Simulation summary

r²SCAN predicts that Hg2KLaO4 in C2/m has a crystallographic density Dx of 6.50 g/cc, a formation energy with respect to competing phases of -3 meV/atom and a cohesive energy (E_coh) of 3.85 eV/atom.